Ag2ScBO4 (space group I-4), +3.6% shear strain between [100] and [001] / optB88-vdW / calculated E_g^dir: 1.495 eV
BeCd2ZnSe4 (space group R3m) / HISS / calculated E_g^dir: 2.307 eV
RbSrCaO6I (space group R3), at 2.5 GPa / HSE / calculated E_g^dir: 5.176 eV
MgZnSe2 (space group P3m1), -3% axial strain in the [0001] direction / HSE / calculated E_g^dir: 2.662 eV